First-principles data

hybrid DFT (HSE06) gives A15 GaMo3 (geometry optimized at the r²SCAN level) a specific Sharvin conductance, (001) plane of 0.619 ×10¹⁵ S/m², a specific Sharvin conductance, (110) plane of 0.548 ×10¹⁵ S/m² and a specific Sharvin conductance, (111) plane of 0.553 ×10¹⁵ S/m².